compound & symmetry & case & method & remark & total spin population on the C atoms [electrons] & total spin population on the S atoms [electrons] \\
\hline
C & Fd-3m & S on C's site, charge -1, spin 1/2, about C2v symmetry & HSE06 & probably depends on the cell's size & 0.73 & 0.27 \\